[r²SCAN+rVV10] polar Pca2₁ phase of ZrO2 with 6.25 cat.% La and 6.25 cat.% Nb, (001) film at -2% biaxial strain, one quasi-random Zr28La2Nb2O64 cell, uniform polarization reversal with the polar and spacer layers swapping roles: mean travel of the anions relative to the cations = 0.593 Å, effective charge of an anion over its travel = -2.05 e
[hybrid DFT (HSE06)] monoclinic hafnia (space group P21/c, monoclinic), C–Si complex (CO–SiHf), charge -1, spin 1/2, on the O site with 4 Hf at a mean 2.20 Å, about C1 symmetry, nucleus: O with 3 Hf at 2.06 to 2.11 Å, 2.56 Å from the atom with the most spin (remark: this charge is never the stable one): principal ¹⁷O hyperfine value (smallest in size) = -20.7 MHz, principal ¹⁷O hyperfine value (middle in size) = -21.0 MHz, principal ¹⁷O hyperfine value (largest in size) = -58.5 MHz, core-polarization part of the isotropic ¹⁷O hyperfine coupling = 10.1 MHz
[r²SCAN+rVV10] MFM capacitor at V = 0 (film: Pca21 HfO2 (111), both electrodes: Ru (0001)), 6 cation planes thick, hcp Ru strained to fit the film, abrupt single-domain model, polarization counted from cubic fluorite, with 1/2 O removed and 1/2 F added for each outermost cation at its top interface, polarized away from the top interface, at the interface that the polarization points toward (remark: not checked against measurements): distance from the film's outermost cations to the electrode's first plane = 2.78 Å, buckling of the electrode's first plane = 0.15 Å, Bader charge of the nearer half of the electrode = -0.86 e/nm², mean Bader charge of the film's outermost O = -1.27 e, greatest height of the film's O beyond its outermost cations = 0.78 Å
[LAK on r²SCAN geometries] amorphous In-Ga oxide (In:Ga = 1:5), Ga atom (bonded to 4 O; 3.15 Å from the defect) at an O vacancy holding one H (charge +1; as H on metal; the missing O was bonded to 4 Ga; nearest metals Ga at 1.9 Å, Ga at 2.1 Å, Ga at 2.5 Å, Ga at 2.7 Å and Ga at 3.0 Å) (remark: such values missed their lab check; a learned potential made the glass; the structure isn't a minimum in HSE06; includes a lasting rearrangement of the glass): quadrupole coupling C_Q of ⁷¹Ga = -20.7 MHz